compound & space group & case & functional & average outward displacement of the defect's nearest neighbors [Å] & maximum displacement of a host atom from its unrelaxed position [Å] \\
\hline
Ge7Si3 & P1 & neutral Ge vacancy (site 6 of 7), 30-atom cell & PBE & -0.303 & 0.346 \\